Calculations on Hf(HI)NI adsorbed on Hf/N-terminated HfN(100) with rev-vdW-DF2 (remark: the program warned about an electronic state) yield a shortest bond from adsorbate Hf to surface N of 2.18 Å, a shortest bond from adsorbate Hf to surface Hf of 3.00 Å, a shortest bond from adsorbate I to surface Hf of 3.05 Å, a shortest bond from adsorbate N to surface Hf of 1.99 Å, a longest Hf-I bond length within the adsorbate of 2.88 Å and a I-H bond length within the adsorbate of 1.86 Å.

Calculations on Hf(OiPr)4 adsorbed on TiN(111), with a full layer of NH in the places of the next N (undissociated, 0.68 molecules/nm²) with rev-vdW-DF2 (remark: an idealized termination) yield a shortest bond from adsorbate Hf to surface N of 2.39 Å.

With r2SCAN+rVV10, we obtain for Hf(NMe2)4 adsorbed on bare β-Si3N4(0001) (undissociated, 0.67 molecules/nm²) (remark: partly dissociated, with a bond stretched by over 18%; the surface is metastable, as it has a lower form) a shortest bond from adsorbate Hf to surface N of 2.33 Å, a shortest bond from adsorbate N to surface Si of 1.79 Å, a largest change in Hf-N bond length on adsorption of 0.446 Å, a largest change in C-N bond length on adsorption of 0.048 Å and a largest change in C-H bond length on adsorption of -0.021 Å.

Calculations on HfCp(NMe2)3 adsorbed on bare cubic TaN(100), distorted (coverage 0.65 per nm², intact) with rev-vdW-DF2 (remark: the thin slab distorts; the surface is metastable, as it has a lower form; a bond of the surface opens) yield a shortest bond from adsorbate Hf to surface N of 2.06 Å.

With r2SCAN+rVV10, we obtain for HfCl4/AlN(10-10)-(NH2,H) with one NH2 on every top Al and one H on every top N (undissociated, 1.08 molecules/nm²) a shortest bond from adsorbate Hf to surface N of 2.33 Å, a shortest hydrogen bond (N-H···Cl, from the surface's H to the acceptor) of 2.42 Å and a largest change in Hf-Cl bond length on adsorption of 0.138 Å.